Computed values

When MgPbSSe (R3m) is calculated with LDA, the shear modulus (Hill average) is 35.51 GPa, the Young's modulus (Hill average) is 90.40 GPa, the elastic constant C11 is 106.4 GPa and the elastic constant C12 is 40.41 GPa.
When Cd5S4Te (R3m) is calculated with MACE-MPA-0 (machine-learned potential), the shear modulus (Hill average) is 13.38 GPa, the Young's modulus (Hill average) is 36.53 GPa, the elastic constant C11 is 67.03 GPa, the elastic constant C12 is 34.72 GPa, the elastic constant C13 is 31.72 GPa and the elastic constant C33 is 76.07 GPa.